r²SCAN predicts that ZrRhZnIn [No. 216] has a reflectance (450 nm) of 50 %, a reflectance (550 nm) of 49 %, a reflectance (633 nm) of 47 % and a reflectance (650 nm) of 48 %.